{"compound": "V₅Se₄ (vanadium selenide)", "space_group": "I4/m, tetragonal", "system": "(310) slab", "method": "DFT (PBEsol)", "surface energy [J m-2]": 0.79}
{"compound": "Mn3V2O8", "space_group": "Cmce", "system": "(131) surface", "method": "r2SCAN+U+rVV10", "surface energy [J m-2]": 0.96}
{"compound": "intermetallic LiMgIrAl", "space_group": "F4̄3m, cubic", "system": "(110) slab", "method": "r2SCAN meta-GGA", "surface energy [J m-2]": 1.32}
{"compound": "Bi5Ru2O12", "space_group": "C2/m", "system": "(10-1) surface", "method": "r2SCAN meta-GGA", "surface energy [J m-2]": 0.36}
{"compound": "B33 ZrAl", "system": "(010) slab", "method": "r2SCAN meta-GGA", "surface energy [J m-2]": 1.91}
{"compound": "LaRh3", "space_group": "P63/mmc", "system": "(10-12) surface", "method": "r2SCAN meta-GGA", "surface energy [J m-2]": 1.72}
{"compound": "Ruddlesden-Popper Ba2PbO4", "space_group": "I4/mmm", "system": "(101) surface", "method": "r2SCAN meta-GGA", "surface energy [J m-2]": 0.84}
{"compound": "Ti₃Mo₃B₄ (titanium molybdenum boride)", "space_group": "Amm2, orthorhombic", "system": "(100) slab", "method": "r2SCAN meta-GGA", "surface energy [J m-2]": 3.50}
{"compound": "Sr₂₄CeHf₅O₃₆ (strontium cerium hafnium oxide)", "space_group": "P3̄, trigonal", "system": "(011̄1) slab", "method": "r2SCAN meta-GGA", "surface energy [J m-2]": 0.98}
{"compound": "β-NaFeO2-type lithium selenogallate", "system": "(110) slab", "method": "r2SCAN+rVV10", "surface energy [J m-2]": 0.57}
{"compound": "intermetallic BaAg₃Cd₂", "space_group": "P6/mmm, hexagonal", "system": "(213̄2) slab", "method": "r2SCAN meta-GGA", "surface energy [J m-2]": 0.70}
{"compound": "Sb₃TeSe₆", "space_group": "P2₁/m, monoclinic", "system": "(110) slab", "method": "r2SCAN+rVV10", "remark": "perhaps lowered by a distortion", "surface energy [J m-2]": 0.23}
{"compound": "Bi₂ZrO₅ (bismuth zirconium oxide)", "space_group": "Pnma, orthorhombic", "system": "(010) slab", "method": "r2SCAN meta-GGA", "surface energy [J m-2]": 0.58}
{"compound": "molybdenum mononitride", "space_group": "P6₃/mmc, hexagonal", "system": "(101̄1) slab", "method": "DFT (PBEsol)", "surface energy [J m-2]": 2.27}
{"compound": "intermetallic Sc₂Au₂Sn", "space_group": "P4/mbm, tetragonal", "system": "(310) slab", "method": "r2SCAN+rVV10", "surface energy [J m-2]": 1.41}
{"compound": "LiNbTeO₆", "space_group": "R3, rhombohedral", "system": "(022̄1) slab", "method": "r2SCAN meta-GGA", "surface energy [J m-2]": 1.21}
{"compound": "Hf₅NiSb₃ (hafnium nickel antimonide)", "space_group": "P6₃/mcm, hexagonal", "system": "(101̄0) slab, spin polarisation off", "method": "r2SCAN+rVV10", "surface energy [J m-2]": 1.39}
{"compound": "Gd₃YO₆ (gadolinium yttrium oxide)", "space_group": "R3̄, rhombohedral", "system": "(123̄2) slab", "method": "r2SCAN meta-GGA", "surface energy [J m-2]": 1.34}
{"compound": "Ta₃C₂ (tantalum carbide)", "space_group": "R3̄m, rhombohedral", "system": "(0001) slab", "method": "r2SCAN meta-GGA", "surface energy [J m-2]": 2.83}
{"compound": "Ta2Nb2C3", "space_group": "C2/m", "system": "(31-1) surface", "method": "r2SCAN meta-GGA", "surface energy [J m-2]": 2.06}
{"compound": "Pb₃TeO₆", "space_group": "C2/c, monoclinic", "system": "(100) slab", "method": "r2SCAN+rVV10", "remark": "may be polar", "surface energy [J m-2]": 1.03}
{"compound": "Cu₂CdSnTe₂Se₂", "space_group": "Fmm2, orthorhombic", "system": "(012) slab", "method": "r2SCAN+rVV10", "surface energy [J m-2]": 0.50}
{"compound": "intermetallic Li₃LaPt₂", "space_group": "C2/m, monoclinic", "system": "(310) slab", "method": "r2SCAN meta-GGA", "surface energy [J m-2]": 0.81}
{"compound": "rock-salt SnSe", "space_group": "Fm-3m", "system": "(311) surface", "method": "r2SCAN+rVV10", "surface energy [J m-2]": 0.35}
{"compound": "ScZr₃N₄ (scandium zirconium nitride)", "space_group": "Pm3̄m, cubic", "system": "(100) slab", "method": "r2SCAN meta-GGA", "surface energy [J m-2]": 1.54}
{"compound": "Ni3GaGe2", "space_group": "P6/mmm", "system": "(20-21) surface, no spin", "method": "r2SCAN meta-GGA", "surface energy [J m-2]": 1.45}
{"compound": "Sb₃Te₂S", "space_group": "P3̄m1, trigonal", "system": "(0001) slab", "method": "r2SCAN+rVV10", "surface energy [J m-2]": 0.16}
{"compound": "GeSi3", "space_group": "P-4m2", "system": "(110) surface", "method": "r2SCAN meta-GGA", "surface energy [J m-2]": 1.56}
{"compound": "Y₅Ge₄ (yttrium germanide)", "space_group": "Cmce, orthorhombic", "system": "(010) slab", "method": "r2SCAN meta-GGA", "surface energy [J m-2]": 1.25}
{"compound": "hexagonal GST-225", "system": "(0001) slab", "method": "r2SCAN+D4", "surface energy [J m-2]": 0.12}
{"compound": "ordered RbNa₂SbTe₀.₁₂₅Se₃.₈₇₅", "space_group": "Cm, monoclinic", "system": "(110) slab", "method": "r2SCAN meta-GGA", "remark": "may be polar", "surface energy [J m-2]": 0.34}
{"compound": "TaRuB", "space_group": "Pmma", "system": "(100) surface", "method": "r2SCAN+rVV10", "surface energy [J m-2]": 3.49}